Simulation summary

crystal & symmetry & system & theory & remark & result \\
\hline
aniline adsorbed on α-cristobalite SiO2(101) with 4.9 NH2 per nm² & - & coverage 0.61 per nm², intact & ωB97M-V//r2SCAN+rVV10 & not checked against measurements; the surface is metastable, as it has a lower form & adsorption energy, negative when adsorption is favourable -0.75 eV \\
outward O diffusion at Ir(100) & - & oxygen at 1.7 atoms/nm², resurfacing from the most favorable site at most 2.15 Å deep to the most favorable surface site & r2SCAN+rVV10 on rescaled rev-vdW-DF2 geometries & the same calculation in rev-vdW-DF2 missed its lab check; the real surface reconstructs, unlike this one & overall energy barrier without zero-point correction 0.14 eV \\
amorphous In-Ga-Zn-O (In:Ga:Zn = 5:1:6) & - & O atom (bonded to 1 In, 1 Ga and 2 Zn; 2.71 Å from the defect) at an O vacancy holding one H (charge +1; as H on metal; the missing O was bonded to 2 In and 2 Zn; nearest metals Zn at 2.0 Å, In at 2.1 Å, In at 2.1 Å, Ga at 3.7 Å and Ga at 3.7 Å) & HSE06 on r2SCAN geometries & such values missed their lab check; a learned potential made the glass; includes a lasting rearrangement of the glass & NQCC C_Q for ¹⁷O -3.96 MHz \\
the reaction Si2H6* → SiH3SiH2* + H* on Si-terminated Mo3Si(110) precovered with 5.9 I per nm² & - & 1.35 nm² cell & harmonic transition-state theory on rev-vdW-DF2 & this method missed its lab check on clean surfaces' barriers; it may split as it lands; getting through the layer probably has a higher barrier & log10 of the forward rate constant in s⁻¹ at 200 °C 7.0; log10 of the forward rate constant in s⁻¹ at 300 °C 7.6; log10 of the forward rate constant in s⁻¹ at 400 °C 8.0 \\
pristine Ru(0001) & - & band of the skeletal bend at CH bonded to two C and Ru (mixed with the Ru-C stretch of CH bonded to two C and Ru; the lower in wavenumber of 2 such; one mode per cell) at the reacting site after the step C5H5* → C5H4* + H* (earlier: Cp is adsorbed alone), supercell cross-section 1.0 nm² & r2SCAN+rVV10 & the product may have lower forms & contribution of the assigned motion to the band 47 % \\
SiTa₂ & I4/mcm & isolated 0.39 nm thick (101) slab, [010] transport at 300 K, 6 atomic layers, two Ta-terminated surfaces with an as-cut outer Ta–Si interlayer distance of 0.34 Å & PBEsol on rescaled r2SCAN geometries & not checked against measurements & ballistic conductance normalised to width 3.65 G₀/nm; Sharvin conductance per unit area 0.726 ×10¹⁵ S/m²; per-area ballistic conductance ratio (G/A)/(G/A)_bulk 1.84; electrical conductivity normalized to the bulk value for the same constant relaxation time 1.91 \\
AlH(CH₃)Cl adsorbed on θ-CuAl₂(101) (Al/Cu-terminated) & - & - & detailed balance with unit sticking on optB88-vdW//rev-vdW-DF2 & the same calculation in rev-vdW-DF2 missed its lab check on binding energies & log10(k_des/s⁻¹) at 200 °C 2.7; log10(k_des/s⁻¹) at 300 °C 5.2; log10(k_des/s⁻¹) at 400 °C 7.0 \\
p(2×2)-reconstructed clean Si(100) with buckled dimers & - & one impact of a neutral 25 eV Ne atom, normal incidence, impact parameter 1.79 Å to a topmost Si and 0.84 Å to a second Si 1.4 Å below the top, T = 0 K, at maximum force on the projectile & r2SCAN molecular dynamics & one trajectory, not a mean & net force on the projectile 22.2 eV/Å; distance between the projectile and the nearest Si atom 1.40 Å; vertical distance of the projectile below the host's top atom (negative above it) 0.68 Å; kinetic energy carried by the projectile 14.14 eV \\
gas-phase reaction RuF₅ + CH₃CH₂OH → Ru(CH₃CH₂O)F₄ + HF & - & - & ωB97M-V//ωB97X-D3(BJ) & this method missed its lab check on transition metals' reaction enthalpies & Δ_rH(298 K) -75.4 kJ/mol; reaction Gibbs free energy (T = 100 °C, p = 1 bar) -66.9 kJ/mol; reaction Gibbs free energy (T = 200 °C, p = 1 bar) -64.2 kJ/mol; reaction Gibbs free energy (T = 300 °C, p = 1 bar) -61.6 kJ/mol; reaction Gibbs free energy (T = 400 °C, p = 1 bar) -59.0 kJ/mol \\
4H-CSi & - & complex formed by a N interstitial and N incorporated on the C sublattice (Nᵢ–N_C), at the k site of C, total magnetic moment 0 μ_B for q = +2 and 1 μ_B for q = +1 & HSE06 & the pair isn't bound at some charges & (2+/+) charge transition level above the VBM 0.45 eV; (2+/+) charge transition level below the CBM 2.69 eV \\
In-substituted polar orthorhombic HfO₂ with In on 6.25% of cation sites and 1.56% of the O sites vacant to compensate it & - & (111) film with ε_xx = ε_yy = 0% in the film plane, one Hf₃₀In₂O₆₃ SQS supercell, homogeneous reversal, former spacer layers carrying the polarization afterwards and former polar layers acting as spacers & LDA & not checked against measurements & total energy change on polarization reversal with the dopant configuration frozen 10.1 meV per formula unit; P_s = ΔP/2 along the c axis 52.8 μC/cm² \\
amorphous Al₂O₃ with 7.2 OH groups/nm² & - & intact adsorbed Hf(MeCp)2Me(OMe), at a coverage of 0.45/nm² & r2SCAN on r2SCAN+rVV10 geometries & one small patch, and a learned potential made the glass; the surface is metastable, as it has a lower form; a bond of the surface opens & ΔVL on adsorption with respect to the adsorbate-free substrate -0.14 eV \\
wurtzite GaN & P6₃mc & complex formed by a Be interstitial and B incorporated on the Ga sublattice (Beᵢ–B_Ga), charge +1, spin 1/2, about Cs symmetry, nucleus: Ga with 4 N at 1.94 to 2.04 Å, 3.29 Å from the atom with the most spin & HSE06 & this charge is never the stable one; the isotropic part lacks core polarization & gallium-69 contact hyperfine constant 311 MHz; dipolar hyperfine coupling T(⁶⁹Ga) (A∥ = A_iso + 2T) 10.7 MHz \\
V_O + N near the interface of a-SiO₂ on a-InGaZnO₄ & - & within non-crystalline InGaZnO₄, 6.3 Å from interface no. 2 & r2SCAN & one site in one model; a metastable level in HSE06; the glass itself may hold the carrier; includes a wider rearrangement of the stack; the same calculation in HSE06 missed its lab check & (+2/+1) charge transition level above the VBM of amorphous InGaZnO₄ 1.43 eV \\
O-adsorbed Ag(111) (θ = 10.4 O/nm², initially adsorbate-free surface) & - & reaction H2O(g) → O(surface) + H2(g), 0.86 nm^2 surface supercell & r2SCAN+rVV10 & this method missed its lab check; a rebuilt layer, which a real surface needn't reach & mean reaction energy between zero coverage and this coverage 1.93 eV \\
monoclinic ZrO2 & P21/c & Bi on Zr's site, net spin 0 μB at charge +1 and 1 μB at charge 0 & HSE06 & one charge is never the lowest (negative U); from an extrapolated curve; such barriers missed their lab check, and real ones can be far lower & classical electron-capture energy barrier from the crossing of the configuration-coordinate curves, initial charge +1 0.96 eV \\
surface reaction SiH₃N(CH₃)₂* → N(CH₃)₂* + SiH₃* over Si-terminated C54-phase TiSi₂(111) pre-covered by 8.8 Br atoms per square nanometre & - & cell cross-section 1.36 nm^2 & optB88-vdW//rev-vdW-DF2 & the same calculation in rev-vdW-DF2 missed its lab check on clean surfaces' barriers; the surface itself rearranges; an adsorbed state may be short-lived; it may split as it lands; the layer has a lower arrangement that the search missed; the layer rearranges into a higher form than its reference, and a lower one may exist; the search may have missed a lower arrangement of the layer; may include a further rebuilding of the surface; the layer is metastable; only an estimate, as no saddle converged & energy barrier for the surface reaction from the adsorbed initial state 2.36 eV \\
baddeleyite-type HfO₂ & - & complex formed by W incorporated on the Hf sublattice and Sr incorporated on the Hf sublattice (W_Hf–Sr_Hf), charge -1, spin 1/2, about C1 symmetry, nucleus: W with 7 O at 1.88 to 2.23 Å, part of the defect and with the most spin & r2SCAN on HSE06 geometries & transition-metal guests' couplings missed their lab check; the orbital term is left out, and may be large; the isotropic part lacks core polarization; in a test radical the isotropic part was over 25% off the all-electron value & anisotropic ¹⁸³W hyperfine coupling constant b (A∥ = a + 2b) -28.2 MHz \\
clean amorphous InGaZnO₄ surface & - & one impact of a neutral 25 eV Ar atom, incidence angle 0° from the normal, aiming point displaced 0.1 Å from the centre of the widest gap between the outermost atoms, closest approach of the incident line 1.13 Å to O 1.8 Å down and 1.83 Å to Zn 2.4 Å down from the top, substrate temperature 0 K, depths taken below the uppermost host atom, with negative values above it & r2SCAN molecular dynamics & the total energy wasn't well conserved; one trajectory, not a mean; a learned potential made the glass & substrate kinetic energy E_k at 43.9 fs 6.81 eV; substrate kinetic energy E_k at 53 fs 5.84 eV; substrate kinetic energy E_k at 74.9 fs 10.29 eV; substrate kinetic energy E_k at 110.2 fs 10.36 eV; substrate kinetic energy E_k at 193.8 fs 8.68 eV; substrate kinetic energy E_k at 298 fs 7.73 eV \\
thermal ALD of Rh on Rh(211) using Rh(acac)(cod) and H₂O & - & doses: 10 Pa for 2 s then 100 Pa for 10 s, with 5 s purges, acac: acetylacetonate, cod: 1,5-cyclooctadiene & a mean-field microkinetic model on RPBE//rev-vdW-DF2 (worse than guessing on published processes) & this model missed its lab check; every site acts as a step edge in the model; the precursor already loosens a ligand as it lands; the model has no sink for the precursor's carbon, so any that stays limits growth; no sign that the precursor is stable & upper edge of the ALD window within the scanned range of 50 to 400 °C 400 °C \\
gaseous W(C2H4)(CO)5 & - & name: pentacarbonyl(ethylene)tungsten & G0W0@ωB97X-D3(BJ)//ωB97X-D3(BJ) & not checked against measurements & BE of occupied level 13 (levels counted from the highest, degeneracies grouped) 16.6 eV; BE of occupied level 14 (levels counted from the highest, degeneracies grouped) 18.7 eV; BE of occupied level 15 (levels counted from the highest, degeneracies grouped) 19.2 eV; BE of occupied level 16 (levels counted from the highest, degeneracies grouped) 20.0 eV; BE of occupied level 17 (levels counted from the highest, degeneracies grouped) 24.7 eV; BE of occupied level 18 (levels counted from the highest, degeneracies grouped) 34.5 eV \\
clean Cu₂O(111) & - & surface Cu atom (bonded to O and H, and to C of the adsorbate; 0.7 Å below the adsorbate-free surface's top heavy atom) beside reacted SiH2(NHtBu)2 (split into C8H21N2Si (on Cu and O) and OH (with O from the slab, with no bond to the surface)), at a coverage of 0.81/nm² & PBEsol ΔSCF on r2SCAN+rVV10 geometries & its lab check passed, but had no case like this; another termination may be more stable; the surface is metastable, as it has a lower form; includes a rearrangement of the slab; other products may be lower; less sure for a transition metal in a compound & Cu 2p3/2 binding energy shift relative to the substrate peak 0.20 eV \\
Ca₂CdPt₂ & Immm & single-crystalline, (110) top surface, in-plane current with I ⟂ [1-11], specularity parameter p = 0 at all surfaces & r2SCAN + a Boltzmann size-effect model & not checked against measurements; its bulk resistivity comes from a calculation that missed its lab check & resistivity at 295 K for a film thickness of 5 nm 29.4 μΩ cm; resistivity at 295 K for a film thickness of 10 nm 20.5 μΩ cm; resistivity at 295 K for a film thickness of 20 nm 15.8 μΩ cm \\
amorphous ternary oxide containing indium and gallium in a mole ratio of 3 to 1 & - & O atom (bonded to 3 In at 2.00 to 2.13 Å), defect-free, melt-quenched sample 6 & r2SCAN with semicore states & such values missed their lab check; a learned potential made the glass & NQCC C_Q for ¹⁷O 4.93 MHz \\